We ran DFT-PBEsol on Fe2PtPd in I4/mmm and found that its density of states within about 0.4 eV of the Fermi energy is 0.717 states/eV per atom, its DOS spin polarization near E_F is -47.76 % and its largest local spin magnetic moment μ_spin is 2.962 μB.

When a neutral Mo vacancy (next to 4 Mo and 4 W) in MoW in C2/m (24-atom host supercell, Mo-rich regime) is calculated with PET-OMat-S (machine-learned potential), the formation enthalpy is 3.3 eV.

We ran DFT (r2SCAN) on a (110)-oriented film of ZnNi (roughly 12 Å in thickness, outermost Zn sites occupied by Ag) and found that its vacuum work function is 4.7 eV.

We ran DFT-PBEsol on a neutral Hf vacancy in MgHfO3 (magnesium hafnate) in R3c (supercell size: 40 atoms) and found that its average displacement of first-nearest-neighbor atoms away from the defect site is 0.244 angstrom and its max. displacement of host atoms is 0.355 angstrom.

We ran DFT-PBEsol on In3Al3S7 in Pm and found that its ΔE_f is -0.7 eV per atom.

We ran DFT-PBE on the MoFeSi2 (001) surface in P21 (slab thickness = 9.4 Å) and found that its magnetic moment is 0.4 μ_B/atom.

When Al4GaInSc2O12 in P1 is calculated with revPBE (remark: doubtful: it includes the strain energy of another functional's geometry), the ΔH_mix relative to ScGaAl2O6 (Cm) and ScInAl2O6 (Cm) is 1.339 meV/atom.

We ran RPBE+D3 on a free-standing 2D crystal of ε-indium monoselenide (3 monolayers) and found that its ionization potential is 5.4 eV.